First-principles data

Formula  Functional  Sn-L bond length in the reactant (L = leaving ligand, bound through O) [Å]  Cumulative Wiberg-Mayer bond order of the leaving ligand to the remaining fragment  Relaxed force constant of the bond that breaks [N/m]  net Bader charge on the leaving group in the reactant [e]  Electronic bond dissociation energy without fragment relaxation [kJ mol⁻¹]
gas-phase reaction Sn(NMe2)3(OiPr) → Sn(NMe2)3 + OiPr  PBE0-D3(BJ)  1.970  0.70  293  -0.64  339